Simulation summary

Q: What does RPBE give for a single Ru adatom on the Co_0.75Sb_0.25 top layer of Co(0001) (remark: the adatom is metastable, as it's lower once it enters or rearranges the surface; the added element's arrangement is assumed)?
A: The minimum adatom–Co distance in the ground-state adsorption geometry is 2.42 Å, the adatom z coordinate at its ground-state site, with the clean surface's topmost atom at z = 0 is 0.96 Å, the Bader charge at the preferred adsorption site is -0.11 e and the abs(μ_spin) on the adatom (Hirshfeld, lowest site) is 1.91 μ_B.

Q: What does rev-vdW-DF2//r²SCAN+rVV10 give for the reaction GeCl2(g) + H* → GeHCl2* (insertion in a surface bond) at a surface Ge atom on H-covered Ge(110) (1.36 nm² cell) (remark: not checked against measurements)?
A: The transition-state energy relative to the adsorbed state is 1.22 eV, the apparent activation energy (TS relative to the separated reactants) is 0.65 eV and the reverse activation energy is 1.45 eV.

Q: What does r²SCAN-D4//ωB97X-D3(BJ) give for gaseous SiH2(OH2) (name: aquadihydridosilicon) (remark: not checked against measurements)?
A: The first vertical ionization energy is 7.89 eV, the adiabatic ionization energy (AIE) is 7.15 eV, the EA (adiabatic, anion made up of loosely associated fragments) is 1.16 eV and the vertical electron detachment energy of the weakly bound anionic fragment complex is 1.83 eV.

Task: estimate the HSE06 on r²SCAN geometries result for a Zn atom (bonded to 4 O; 3.92 Å from the defect) at an O vacancy holding one H (charge +1; as H on metal; the missing O was bonded to 4 Zn; nearest metals Zn at 2.0 Å, Zn at 2.1 Å, Zn at 2.2 Å, Zn at 2.6 Å and Zn at 3.6 Å) in amorphous In-Zn oxide (In:Zn = 1:5) (remark: such values missed their lab check; a learned potential made the glass; includes a lasting rearrangement of the glass).
Answer: ⁶⁷Zn quadrupolar coupling constant C_Q -21.1 MHz

Task: estimate the PBE0-D3(BJ) on r²SCAN+rVV10 geometries result for the reaction Si-O + CH3OH → Si-OCH3 + H-O of one molecule with one Si-O bond in non-crystalline SiO2 (breaking one 1.63 Å bond, chosen for its low saddle-point energy, between an attacked Si with 4 O ligands and a leaving O linking 2 Si at an angle of 125°) (remark: barely checked against measurements; a learned potential made the glass; probably about 0.2 eV too low, to judge by coupled cluster on molecules).
Answer: reaction barrier measured from the free molecule and the empty glass 0.30 eV and E_a (from the molecule's lowest state next to the bond) 0.47 eV

Q: What does r²SCAN+rVV10 give for the etch step *AlCl2 + *Cl → AlCl3(g) (the Al is an adatom, and takes Cl from the terrace) on RuAl(110) with 4.0 Cl per nm² on its terrace (lateral cell area of 1.00 nm²) (remark: not checked against measurements; its electronic state is in doubt; r2SCAN+rVV10's magnetism here may be an artefact)?
A: The reaction barrier is 0.28 eV and the overall barrier including desorption (largest rise from any state to a later one) is 2.51 eV.

Q: What does r²SCAN+rVV10 give for the reaction RuCp2 → C10H9Ru* + H* (by C-H scission, with the H going to the surface's N; RuCp2 = bis(cyclopentadienyl)ruthenium) at a full inhibitor layer of bis(dimethylamino)dimethylsilane (bound by SiMe2(NMe2)2 → SiC4H12N* + C2H6N*; 1.1 per nm²), less one molecule per cell, on clean (100)-oriented TiN surface (lateral cell area: 1.78 nm²) (remark: not checked against measurements)?
A: The apparent barrier (transition state vs. separated reactants) is 0.12 eV, the ΔE‡ (from the adsorbed state) is 0.96 eV, the change in transition-state energy on inhibition, inhibited minus uninhibited, most favourable site on each surface is -0.12 eV and the final-state energy with products adsorbed, relative to reactants at infinite separation is -0.21 eV.

Task: estimate the PBEsol + Landauer transport result for Zn on the Ni site at the (110) twin boundary in MnP-type NiSi (boundary loaded with 1.47 solute atoms per nm²) (remark: the same calculation in r2SCAN missed its lab check on pure metals' clean boundaries; may not be converged).
Answer: added area-specific resistance vs. the undoped boundary -0.040 fΩ m², RA 1.11 fΩ m², mean electron reflection probability 40.6 % and G/A (Landauer) 0.3663 ×10¹⁵ S/m²

Q: What does ωB97M-V//ωB97X-D3(BJ) give for gaseous C2H5I (name: iodoethane)?
A: The E(cation, optimized) − E(cation, neutral geometry) is -0.04 eV.

Task: estimate the optB88-vdW//rev-vdW-DF2 result for the elementary step NH2* + O* → NH* + OH* on Al/Ni-terminated NiAl(110) (remark: the same calculation in rev-vdW-DF2 missed its lab check; a lower minimum lies just before the saddle).
Answer: activation barrier with respect to the separately adsorbed reactants 1.13 eV

Q: What does one-shot HSE06 on r²SCAN+rVV10 orbitals and geometries give for a free-standing (101) film of 5 cation layers cut from tetragonal (P42/nmc) Hf0.5Zr0.5O2 (indexed on a 3.6 × 3.6 × 5.2 Å cell, Hf and Zr in alternate planes, with 1 NH3 taken up on each face per 45 Å² cell) (remark: not checked against measurements; it may have no barrier to the lower form; sensitive to the arrangement of H; only metastable; the k-mesh can miss a band edge)?
A: The bulk-based electron affinity of the surface with the higher vacuum level is 0.97 eV and the E_ea relative to the bulk conduction-band edge (face with the lower vacuum energy) is 0.77 eV.

Task: estimate the r²SCAN+rVV10 on rescaled rev-vdW-DF2 geometries result for the I_W defect 3.1 Å beneath the Si-terminated surface of tetragonal WSi2(112) (remark: the same calculation in rev-vdW-DF2 missed its lab check on pure metals; metastable, as a structure with a displaced host atom lies over 1 eV lower; reference state: metastable, as a structure with a displaced host atom lies lower).
Answer: segregation energy relative to the equivalent site 5.1 Å below the surface (negative if this site is favored) -1.36 eV

Q: What does PW6B95-D3(BJ)//ωB97X-D3(BJ) give for the gas-phase RuCl4 + SiCl3 abstraction product complex before separation into RuCl3 and SiCl4 (total electron spin 1/2) (remark: not checked against measurements; a ground state's spin is unsure)?
A: The enthalpy relative to the separated reactants at 298 K is -205.1 kJ mol⁻¹.

Task: estimate the rev-vdW-DF2 result for the formation of SiClF2* and an adsorbed fluorine atom from SiClF3* on silicon-terminated C49-type TiSi2(021) (Miller indices for a < c < b) (remark: DFT didn't follow the whole path).
Answer: d_TS(F-Si), breaking bond 1.71 Å, magnitude of the imaginary vibrational wavenumber at the saddle point, slab kept rigid 49 cm⁻¹, Bader charge on the adsorbate in the transition state (net) -0.40 e and ZPE correction to the forward barrier -0.04 eV

Task: estimate the HSE06 on r²SCAN geometries result for a Ga atom (bonded to 4 O at 1.83 to 1.87 Å) in amorphous In-Ga-Zn-O (In:Ga:Zn = 2:1:3) (quenched sample no. 2, free of defects) (remark: such values missed their lab check; a learned potential made the glass).
Answer: ⁷¹Ga quadrupole coupling constant (C_Q) -8.8 MHz

Q: What does HSE06 on r²SCAN geometries give for the O PKA in Al2O3 (α-Al2O3 structure type, 4 coordinating Al atoms, supercell of 190 atoms at 0 K, launched along [-0.77 -0.23 1 0.05] with 24.8 eV of kinetic energy, 53° from the vector to a coordinating atom, O atom 2.5 Å ahead lying 0.6 Å off the recoil line, individual trajectory) (remark: not checked against measurements)?
A: The total formation energy of the relaxed residual defects is 11.22 eV.

Q: What does r²SCAN with semicore states give for an In atom (bonded to 5 O at 2.05 to 2.27 Å) in InGaZnO4 in a low-density amorphous state at 4.75 g/cm³ (quenched sample no. 3, free of defects) (remark: such values missed their lab check, which had only other elements; a learned potential made the glass)?
A: The ¹¹⁵In quadrupolar coupling constant C_Q is -184 MHz.

Task: estimate the LDA result for wurtzite Al0.75Sc0.25N with Ca on 2.08% of the cation sites and O on 2.08% of the anion sites (stress-free, one quasi-random Al35Sc12CaN47O cell) (remark: the same calculation in r2SCAN+rVV10 missed its lab check).
Answer: ε_∞,⊥ 5.16 and electronic dielectric constant along [0001] 5.39

Q: What does PBEsol give for CaTiO3 with the perovskite structure ((001) film clamped to the lattice of LaNiO3, space group P21/m, pseudocubic axes a ≤ b, single domain at 0 K and fixed strain) (remark: the same calculation in r2SCAN+rVV10 missed its lab check; its symmetry isn't settled; r2SCAN+rVV10 overestimates undoped CaTiO3's permittivity)?
A: The secant permittivity along the film normal between ±1 MV/cm is 214, the field-induced polarization perpendicular to the film at 1 MV/cm is 18.86 μC/cm² and the stored energy density U (E = 1 MV/cm, out of plane) is 5.03 J/cm³.

Task: estimate the optB88-vdW//rev-vdW-DF2 result for Ni(dmap)2 adsorbed on Ni-terminated δ-Ni2Si(100) (axes b < a < c) precovered with 5.1 I per nm² (1.57 nm² cell, dmap: 1-dimethylamino-2-propoxide) (remark: a rough estimate, and no saddle).
Answer: energy for the molecule to squeeze through the adlayer, with the gas-phase molecule as zero 0.60 eV

Task: estimate the ωB97M-V//PBE0-D3(BJ) result for the gas-phase reaction AlH2Cl → AlH2 + Cl (remark: not checked against measurements).
Answer: bond strength as the dissociation enthalpy at T = 298 K 510.0 kJ mol⁻¹, reaction Gibbs energy, Δ_rG, at T = 298 K and p = 1 bar 473 kJ mol⁻¹, reaction Gibbs energy, Δ_rG, at T = 500 K and p = 1 bar 447 kJ mol⁻¹ and reaction Gibbs energy, Δ_rG, at T = 700 K and p = 1 bar 421 kJ mol⁻¹

Task: estimate the RPBE ΔSCF on r²SCAN+rVV10 geometries result for a C atom (in C3H7Cl2Si; bonded to 3 H and C) of reacted Si(nPr)Cl3 (split into C3H7Cl2Si (on Ru) and Cl (on Ru)) on bare Ru(0001) surface (at a coverage of 0.99/nm²) (remark: its lab check passed, but had no case like this; other products may be lower; the hole is probably overscreened in this small cell; a charge-transfer final state, so the main line may lie higher).
Answer: Fermi-referenced C 1s XPS binding energy calibrated to a single measured peak 285.00 eV

Task: estimate the transition-state theory on ωB97M(2)//PBE0-D3(BJ) result for the gas-phase reaction Co(MeCp)2 + NH3 → Co(MeCp)(NH2) + MeCpH (remark: not checked against measurements; the saddle lies below the separated products; far from the other functionals; a ground state's spin is unsure; the products need a change of spin; the barrier from the reactants' complex may be much higher).
Answer: log10 of the pseudo-first-order rate constant in s⁻¹ at 100 Pa of co-reactant and 200 °C -18.5, log10 of the pseudo-first-order rate constant in s⁻¹ at 100 Pa of co-reactant and 300 °C -13.7 and log10 of the pseudo-first-order rate constant in s⁻¹ at 100 Pa of co-reactant and 400 °C -11.3

Q: What does LAK on r²SCAN geometries give for a Zn atom (bonded to 3 O; to 4 O without the defect; 2.44 Å from the defect) at an O vacancy (charge +2; the missing O was bonded to 1 In and 2 Zn; nearest metals In at 2.4 Å, Zn at 2.4 Å, Zn at 2.7 Å, In at 3.6 Å and In at 3.7 Å) in In-Zn-O in the amorphous phase (In:Zn at. ratio 5:1) (remark: such values missed their lab check; a learned potential made the glass)?
A: The ⁶⁷Zn quadrupolar coupling constant C_Q is 51.0 MHz.